Al$_2$Cu [I4/mcm, No. 140], one Cl atom captured by the Al monovacancy, Cl adjacent to 4 Al and 2 Cu, including the cost of creating the Al vacancy, relative to gas-phase Cl$_2$ and pure aluminum by PBEsol on rescaled r2SCAN geometries (remark: not checked against measurements) -> solution energy (without zero-point energy) 1.08 eV, solution energy (with zero-point energy from r2SCAN) 1.10 eV
TaN [P$\bar{6}$2m, No. 189], one Cl atom captured by the N monovacancy, Cl coordinated by 5 Ta and 4 N, vacancy formation energy included, Cl referenced to Cl$_2$ gas and removed N to elemental N by PBEsol on rescaled r2SCAN geometries (remark: not checked against measurements) -> solution energy (without zero-point energy) 6.51 eV, solution energy (with zero-point energy from r2SCAN) 6.57 eV
amorphous SiO2, one Ar atom, at one cell's lowest site, centred 3.38 Å from the nearest atom of the undisturbed glass, closest contact Ar to O 3.40 Å by r2SCAN+rVV10 (remark: not checked against measurements; a learned potential made the glass) -> solution energy (from the free gas, negative if bound) -0.25 eV, zero-point correction to the solution energy 0.01 eV
vitreous ZrO$_2$, one Ar atom, lowest-energy site in one cell, centered 2.31 Å from the nearest atom of the pristine glass, shortest contact Ar–O 2.50 Å by rev-vdW-DF2 on r2SCAN+rVV10 geometries (remark: not checked against measurements; a learned potential made the glass; bonds of the glass change) -> solution energy (from the free gas, negative if bound) 1.35 eV
fluorosilicate glass (SiOF) with 7% F (modelled as Si36F8O68), one Xe atom, at one cell's lowest site, centred 3.3 Å from the nearest atom of the undisturbed glass, closest contact Xe to F 3.36 Å by PBE0-D3(BJ) on r2SCAN+rVV10 geometries (remark: not checked against measurements; the glass is a bond-switching model) -> solution energy (from the free gas, negative if bound) -0.35 eV
vitreous Si$_4$O$_5$N$_2$, one N2 molecule, lowest-energy site in one cell, centered 2.83 Å from the nearest atom of the pristine glass, shortest contact N–O 2.75 Å by r2SCAN+rVV10 (remark: not checked against measurements; a learned potential made the glass) -> solution energy (from the free gas, negative if bound) -0.10 eV, zero-point correction to the solution energy 0.04 eV
an extra Ge atom in amorphous Al2O3, charge +4, Fermi level at mid-gap, mean over cells' lowest sites by r2SCAN+rVV10 on r2SCAN geometries (remark: not checked against measurements; a learned potential made the glass) -> solution energy (against bulk Ge) 3.73 eV, solution energy (against a free Ge atom) -0.33 eV
amorphous GeS2, one H2 molecule, at one cell's lowest site, centred 3.36 Å from the nearest atom of the undisturbed glass, closest contact H to S 3.13 Å by r2SCAN+rVV10 (remark: not checked against measurements; a learned potential made the glass) -> solution energy (from the free gas, negative if bound) -0.10 eV, zero-point correction to the solution energy 0.05 eV
borophosphosilicate glass with three B and two P to 14 Si (modelled as Si28B6P4O75), one Cl2 molecule, at one cell's lowest site, centred 2.94 Å from the nearest atom of the undisturbed glass, closest contact Cl to O 2.81 Å by r2SCAN+rVV10 (remark: not checked against measurements; the glass is a bond-switching model) -> solution energy (from the free gas, negative if bound) -0.53 eV, zero-point correction to the solution energy 0.03 eV
AlTiN$_2$ [I4$_1$/amd, No. 141], Li$_\text{Ti}$, chemically ordered alloy by PBEsol on r2SCAN geometries (remark: not checked against measurements) -> solution energy (against bulk Li and bulk Ti) 1.24 eV
TiSi2 [Fddd], interstitial O, most stable site, O taken from H2O with release of H2 by PBEsol on rescaled r2SCAN geometries (remark: not checked against measurements) -> solution energy (without zero-point energy) 1.60 eV, solution energy (with zero-point energy from r2SCAN) 1.38 eV
Pd2Si [P-62m], O trapped at a vacancy of Pd, the lowest of the inequivalent Pd sites, O next to 2 Si, including the vacancy's formation, O taken from O2 gas, removed Pd referred to the pure element by DFT-r2SCAN (remark: not checked against measurements; the whole cell distorts, so it may depend much on the cell's size) -> solution energy (without zero-point energy) -0.15 eV, solution energy (with zero-point energy) -0.13 eV